* Cs2SnCl2I2 (I4/mmm): PET-OMAD-S+D3(BJ) (machine-learned potential) cell volume per atom 38.7 Å3/atom
* tetragonal RuSn2 (I4/mcm), (100) slab, 9.5 Å film: r²SCAN surface energy σ 1.16 J/m^2
* beta-arsenic tritelluride (R-3m), isolated sheet, 2 layers: PBEsol+D3 ionization potential (IP) 4.66 eV
* YRhInGa4 (P4/mmm), Sn substituting for Ga, 1 in 16: SCAN+rVV10 electronic DOS in a window of about ±0.4 eV centered on the Fermi energy 0.294 states/eV per atom
* Rh5Si3 (Pbam), (010) surface, 15.2 Å film: r²SCAN average distance from each atom to its closest neighbor 2.364 Å, geometric slab thickness excluding atomic radii 14.36 Å, shortest interatomic contact 2.299 Å
* rhombohedral rhodium metal (Rh) (R-3m), (0001) slab, 19.6 Å film: WC (remark: doubtful: it includes the strain energy of another functional's geometry) surface energy σ 2.28 J/m^2
* hexagonal Hf4AlC2Se (P-6m2): LDA (remark: doubtful: it includes the strain energy of another functional's geometry) formation energy per atom -1.00 eV per atom
* orthorhombic CaSn3S4 (Cmmm), point defect Br_S (next to 2 Ca and 4 Sn), 1 in 16: SevenNet-l3i5 (machine-learned potential) (remark: doubtful: the cells may differ in a second way, such as a distortion that only some of them made, so their differences needn't come from the stated change) substitution energy -0.15 eV
* monoclinic GaAlSSe2 (Cc), (010) slab, 5.7 Å film: HSE12s+SOC ionization potential (IP) 6.58 eV
* delafossite CuInO2 (R-3m): DD-r2SCANH calculated max. energy gap near EF 2.339 eV, calculated electronic gap between occupied and empty levels 2.339 eV
* BiFeO3 (R-3): vdW-DF-cx largest local magnetic moment (spin contribution) 3.754 μ_B [experiment: BiFeO3 (R3c): ordered moment 3.75 μB (for Fe)]
* HfSi2C3 (Imm2), La substituting for Hf, 1 in 9: MS-B86bl (remark: doubtful: it includes the strain energy of another functional's geometry) substitution energy 2.59 eV
* rhombohedral Ir3Cu2 (R-3m): MACE-MPA-0 (machine-learned potential) lowest zone-center optical phonon frequency (negative if imaginary) 48.10 cm⁻¹
* rhombohedral YScCSe (R3m): r²SCAN formation energy per atom -1.36 eV per atom
* SnAs (I4mm): HSE calculated Eg 0.00 eV
* hexagonal LaCoZn (P-62m), (10-10) slab, 6.1 Å film: r²SCAN surface energy σ 1.16 J/m^2